At the DD-PBE0 on HSE06 geometries level, an interstitial H atom in zincblende Si0.5Ge0.5 (an ordered alloy, charge 0, spin 1/2, about C3v symmetry, nucleus: H with 1 Si at 1.58 Å, part of the defect, 4.33 Å from the atom with the most spin) (remark: this charge is never the stable one; probably depends on the cell's size; sensitive to the k-mesh; rough, as it's sensitive to the k-mesh) shows a ¹H Fermi contact coupling of 49.7 MHz and a ¹H anisotropic hyperfine constant b (A∥ = a + 2b) of 0.01 MHz.
According to PBEsol on HSE06 geometries, the H–N complex (H_i–N_i) in aluminium nitride (charge -1, spin 1/2, about Cs symmetry, nucleus: H with 1 N at 1.01 Å, part of the defect, 2.81 Å from the atom with the most spin) (remark: this charge is never the stable one) has a ¹H Fermi contact coupling of 71.7 MHz, a ¹H anisotropic hyperfine constant b (A∥ = a + 2b) of -7.60 MHz and an integrated spin magnetization in the atom's Voronoi volume of 0.064 electrons.
According to HSE06, interstitial H next to interstitial H in β-Si3N4 (P63/m) (charge -1, spin 1/2, about Cs symmetry, nucleus: H with 1 H at 0.74 Å, part of the defect, 2.84 Å from the atom with the most spin, mean of 2 alike) (remark: this charge is never the stable one) has a ¹H Fermi contact coupling of -0.31 MHz, a ¹H anisotropic hyperfine constant b (A∥ = a + 2b) of 2.08 MHz and an integrated spin magnetization in the atom's Voronoi volume of 0.000 electrons.
According to r²SCAN on HSE06 geometries, Mg on Al's site next to interstitial H in α-Al2O3 (R-3c) (charge -1, spin 1/2, about C3 symmetry, nucleus: H with 1 Mg at 1.90 Å, 1 Al at 1.91 Å and 6 O at 2.03 to 2.10 Å, part of the defect and with the most spin) (remark: this charge is never the stable one) has a ¹H Fermi contact coupling of 1454 MHz, a ¹H anisotropic hyperfine constant b (A∥ = a + 2b) of 7.96 MHz and an integrated spin magnetization in the atom's Voronoi volume of 0.668 electrons.
At the HSE06 level, the H–H complex (H_i–H_i) in monoclinic zirconium(IV) oxide (charge -1, spin 1/2, about C1 symmetry, nucleus: H with 1 O at 0.98 Å and 1 Zr at 2.40 Å, part of the defect, 2.4 Å from the atom with the most spin) (remark: this charge is never the stable one) shows a ¹H Fermi contact coupling of 12.2 MHz, a ¹H anisotropic hyperfine constant b (A∥ = a + 2b) of 2.51 MHz, an integrated spin magnetization in the atom's Voronoi volume of 0.015 electrons and a PAW-sphere s spin population of the atom of 0.003 electrons.
According to r²SCAN on HSE06 geometries, the H–H complex (H_i–H_i) in hafnium(IV) oxide (Pca21) (charge +1, spin 1/2, about C1 symmetry, nucleus: H with 1 O at 1.04 Å and 2 Hf at 2.30 to 2.50 Å, part of the defect and with the most spin) (remark: this charge is never the stable one; the electron may be partly the host's own) has a ¹H Fermi contact coupling of 61.7 MHz, a ¹H anisotropic hyperfine constant b (A∥ = a + 2b) of 22.0 MHz and an integrated spin magnetization in the atom's Voronoi volume of 0.267 electrons.
At the DD-PBE0 on HSE06 geometries level, interstitial H next to interstitial H in rutile TiO2 (P42/mnm) (charge +1, spin 1/2, about C1 symmetry, nucleus: H with 1 O at 0.98 Å and 1 Ti at 2.38 Å, part of the defect, 3.06 Å from the atom with the most spin) (remark: this charge is never the stable one) shows a ¹H Fermi contact coupling of 0.04 MHz, a ¹H anisotropic hyperfine constant b (A∥ = a + 2b) of 1.68 MHz and an integrated spin magnetization in the atom's Voronoi volume of 0.000 electrons.
At the r²SCAN on HSE06 geometries level, Al on Si's site next to interstitial H in alpha-quartz SiO2 (P3221) (charge -1, spin 1/2, about C1 symmetry, nucleus: H with 6 O at 2.24 to 2.48 Å, 1 Al at 2.44 Å and 1 Si at 2.53 Å, part of the defect and with the most spin) (remark: this charge is never the stable one) shows a ¹H Fermi contact coupling of 1430 MHz, a ¹H anisotropic hyperfine constant b (A∥ = a + 2b) of 2.20 MHz and an integrated spin magnetization in the atom's Voronoi volume of 0.813 electrons.
At the HSE06 level, the vacancy–H complex (Va_Si–H_i) in 4H-carborundum (4H polytype, charge 0, spin 3/2, on the hexagonal site of Si, about C3v symmetry, nucleus: H with 1 C at 1.11 Å, part of the defect, 2.54 Å from the atom with the most spin) (remark: a state with opposed spins is lower; not HSE06's ground state) shows a ¹H Fermi contact coupling of 3.19 MHz, a ¹H anisotropic hyperfine constant b (A∥ = a + 2b) of 2.72 MHz, an integrated spin magnetization in the atom's Voronoi volume of 0.097 electrons, a PAW-sphere s spin population of the atom of 0.003 electrons and a net p-electron spin within the atom's projector augmented-wave sphere of 0.004 electrons.
According to DD-PBE0 on HSE06 geometries, the F–H complex (F_i–H_i) in indium gallium zinc oxide (P2/m) (Ga and Zn ordered in rows, charge +1, spin 1/2, about C1 symmetry, nucleus: H with 1 O at 0.97 Å, part of the defect, 5.74 Å from the atom with the most spin) (remark: a lower, rearranged state exists) has a ¹H Fermi contact coupling of -0.07 MHz, a ¹H anisotropic hyperfine constant b (A∥ = a + 2b) of 0.83 MHz and an integrated spin magnetization in the atom's Voronoi volume of 0.000 electrons.